r²SCAN predicts that Fr$_4$RbBr$_5$ (1 0 0) (Immm) (10.2 Å film) has a surface energy of 0.18 J/m2. r²SCAN+SOC predicts that Pt$_3$AuZn$_2$ (1 1 0) (P4/mmm) (10.1 Å film) has a surface energy of 1.64 J/m2. SevenNet-l3i5 (machine-learned potential) gives Ti$_3$Ir$_2$Pt (1 0 1) (P4/mmm) (11.1 Å film) a surface energy of 1.68 J/m2. BEEF-vdW gives the (100) surface of MgCu2GeSe4 (I-42m) (5.7 Å film) (remark: doubtful: it includes the strain energy of another functional's geometry) a surface energy of 0.42 J/m2. PET-OMAD-S (machine-learned potential) predicts that Ca$_2$Zn$_2$SiGe (11-20) (P-6m2) (8.4 Å film) has a surface energy of 1.17 J/m2. r²SCAN predicts that the (11-20) surface of Ba2Pt6GaAs (R-3m) (6.7 Å film) has a surface energy of 0.95 J/m2. r²SCAN+rVV10 gives the (100) surface of PbO (P212121) (7.9 Å film) a surface energy of 0.52 J/m2. DFT-LDA predicts that HgAsP (11-20) (P3m1) (10.5 Å film) (remark: doubtful: it includes the strain energy of another functional's geometry) has a surface energy of 0.60 J/m2. HSE gives the (11-20) surface of LaYZn2In2 (P-3m1) (9.3 Å film) (remark: doubtful: it includes the strain energy of another functional's geometry) a surface energy of 1.14 J/m2. rev-vdW-DF2 gives WRh$_3$ (0 0 1) (Pmmn) (14.2 Å film) (remark: doubtful: it includes the strain energy of another functional's geometry) a surface energy of 2.83 J/m2. HSE gives the (100) surface of La2Pd2Cu (Immm) (6.8 Å film) (remark: doubtful: it includes the strain energy of another functional's geometry) a surface energy of 1.06 J/m2. r²SCAN+SOC predicts that Pt$_2$B (0 1 0) (Fddd) (8.6 Å film) (remark: doubtful: it includes the strain energy of another functional's geometry) has a surface energy of 1.56 J/m2. MACE-MPA-0 (machine-learned potential) gives In$_3$P$_2$As (1 0 0) (Pmn2$_1$) (10.5 Å film) a surface energy of 0.53 J/m2. HSE gives Ge$_2$Sb$_2$SeTe$_4$ (0 1 0) (Cm) (5.9 Å film) (remark: doubtful: it includes the strain energy of another functional's geometry) a surface energy of 0.03 J/m2. CHGNet 0.3.0+D3(BJ) (machine-learned potential) gives Rb$_2$LiVS$_4$ (0 1 0) (Fddd) (9.8 Å film) a surface energy of 0.28 J/m2. r²SCAN gives a (1 0 0) slab of UO$_3$ (uranium(VI) oxide) (P2$_1$2$_1$2$_1$) (13.0 Å film) a surface energy of 0.75 J/m2. EAM (force field) gives the (010) surface of CoNiCu4 (Cm) (4.9 Å film) a surface energy of 1.83 J/m2. DFT-LDA gives Cu$_8$P (1 0 0) (I4/mmm) (7.6 Å film) (remark: doubtful: it includes the strain energy of another functional's geometry) a surface energy of 1.78 J/m2. HISS predicts that V$_4$MoMn$_5$ (1 1 0) (P4/mmm) (4.0 Å film) (remark: doubtful: it includes the strain energy of another functional's geometry) has a surface energy of 3.95 J/m2. PET-MAD-S 1.6+D3(BJ) (machine-learned potential) gives IrPTe (0 1 0) (Pmn2$_1$) (9.8 Å film) a surface energy of 1.54 J/m2. HSE gives the (100) surface of BaNb2O6 (Pbam) (9.1 Å film) a surface energy of 0.69 J/m2. GGA-PBEsol gives Cs$_2$In$_2$As$_2$O (0 1 0) (C2/m) (10.8 Å film) a surface energy of 0.48 J/m2. r²SCAN predicts that Cr$_2$Fe$_5$ (0 0 1) (I4/mmm) (9.6 Å film) has a surface energy of 3.24 J/m2. HSE gives Cs$_2$PdHgCl$_6$ (1 0 0) (I4/mmm) (11.1 Å film) a surface energy of 0.14 J/m2.